First-principles data

We ran PET-OMat-S (machine-learned potential) on a neutral Sn monovacancy (V_Sn) in AgSn2 (Fm-3m, #225) (24-atom cell, Ag-rich growth conditions) and found that its formation energy E_f is 0.67 eV.